| compound | space group | system | experiment | method | remark | result |
|---|---|---|---|---|---|---|
| B1 potassium hydride(001) | - | thickness t = 11.2 Å | - | PBEsol | doubtful | shortest distance between two atoms 2.776 Å |
| dolomite-type MgB2SnO6 | - | silicon substituting for boron, 25% Si-doped | - | revTPSS | doubtful | net spin moment of the cell 0.440 μB; largest spin moment on one atom 0.177 μB |
| Sc3Al2N5 | R-3m | - | - | PBEsol | - | density 4.279 g/cm³; mean distance to the nearest neighbour 2.137 Å; mean distance from Al to its 6 nearest neighbours 2.096 Å |
| θ-CuAl2(100) | - | thickness t = 11.9 Å | - | PW91 | doubtful: it includes the strain energy of another functional's geometry | surface energy 1.29 J/m² |
| Si3C2Ge(100) | I-4m2 | thickness t = 8.1 Å | - | PBEsol | - | density of states within about 0.2 eV of the Fermi level 0.190 states/eV per atom |
| chromium antimony trisulfide | P3m1 | atomically thin sheet, 1 monolayer | - | rev-vdW-DF2 | - | cleavage energy 0.33 J/m² |
| aluminium(111) | - | thickness t = 13.8 Å | Al (fcc, Fm-3m): mean surface energy = 1.1 J/m² | rSCAN | - | surface energy 0.89 J/m² |
| magnesium silicon arsenide(11-20) | P3m1 | thickness t = 6.0 Å | - | PBEsol | - | surface energy 0.42 J/m² |
| NiPd(10-11) | R-3m | thickness t = 7.0 Å | - | r²SCAN | - | work function 4.76 eV |
| Pt2SnS2TeSe3 | - | atomically thin sheet | - | HSE06 | doubtful | electron affinity 3.98 eV |
| In2H2Cl3F | Fmmm | - | - | PBEsol | - | volume 22.3 Å³ per atom |
| SnSi11 | P3m1 | P substituting for Si (site 7 of 11), 1 in 44 | - | r²SCAN | - | lattice constant a 3.915 Å; lattice constant c 19.07 Å; mean distance from the doped site to its 4 nearest neighbours 2.364 Å; change in volume per atom -0.524 % |
| PtPdSi | P31m | neutral Si vacancy (next to 6 Pd and 3 Pt), 27-atom cell | - | PBE | - | mean outward shift of the defect site's first shell of neighbours 0.013 Å; largest shift of a host atom 0.154 Å |
| MoZrN2 | P-6m2 | - | - | PET-OMat-S (machine-learned potential) | - | shear modulus (Hill average) 115.9 GPa; Young's modulus (Hill average) 303.5 GPa; elastic constant C11 409.5 GPa; elastic constant C12 179.8 GPa; elastic constant C13 193.6 GPa; elastic constant C33 430.2 GPa |
| platinum dibismuthide | I4/mmm | - | - | PBEsol | - | density of states within about 0.2 eV of the Fermi level 0.436 states/eV per atom; mean Fermi velocity 7.590 10⁵ m/s |
| CaMgCuS3 | P-62m | - | - | BLYP | - | volume 22.4 Å³ per atom |